Simulation summary

- bare TiN(100), one impact of a neutral 35 eV Ar atom, incident along the normal, on a line that passes 1.08 Å from N at the top and 1.12 Å from Ti 0.2 Å below the top, slab at 0 K: r2SCAN molecular dynamics (remark: one trajectory, not a mean) max. Ar depth relative to the highest host atom (positive below, negative above) -0.30 Å, minimum over time of the distance from the projectile to the nearest N atom 1.72 Å, minimum over time of the distance from the projectile to the nearest Ti atom 1.60 Å, largest kinetic energy acquired by a recoiling Ti atom of the target 10.11 eV, largest kinetic energy acquired by a recoiling N atom of the target 4.29 eV
- clean Ru(0001), one impact of a neutral 15 eV Ar atom, impacting along the normal, in-plane distances 0.77 Å from the uppermost Ru and 1.30 Å from an Ru 2.0 Å below the top, at 0 K: r2SCAN molecular dynamics (remark: one trajectory, not a mean) max. Ar depth relative to the highest host atom (positive below, negative above) -1.28 Å, minimum over time of the distance from the projectile to the nearest Ru atom 1.66 Å, largest kinetic energy acquired by a recoiling Ru atom of the target 5.34 eV
- dimerized Si0.5Ge0.5(100) (2×1) with one Cl adsorbed on every dimer atom, one impact of a neutral 50 eV Ar atom, normal incidence, aim point 0.1 Å from the highest-lying Si, line–atom distances 0.64 Å (Cl, 1.9 Å above top) and 0.10 Å (Si, at top), 0 K slab: r2SCAN molecular dynamics (remark: the slab is thin for this impact; one trajectory, not a mean) max. Ar depth relative to the highest host atom (positive below, negative above) -1.24 Å
- α-cristobalite SiO2(101) with 2.4 OSiMe3 and 2.4 OH per nm², one impact of a neutral 50 eV Ar atom, incident along the normal, on a line that passes 1.79 Å from H 0.4 Å above the top and 1.19 Å from H 0.1 Å below the top, slab at 0 K: r2SCAN molecular dynamics (remark: the slab is thin for this impact; one trajectory, not a mean) max. Ar depth relative to the highest host atom (positive below, negative above) 5.52 Å